Calculated properties

Calculations on Ni_2/graphene (lowest heaped or upright form) with r2SCAN+rVV10 yield a shortest Ni-Ni distance within the cluster of 2.13 Å, a shortest distance to a surface C atom of 2.19 Å, a net Bader charge on the cluster of 0.23 e, a net Hirshfeld spin moment on the cluster of 2.0 μB and an adhesion energy against the free cluster frozen in this shape (positive if bound) of 1.61 eV.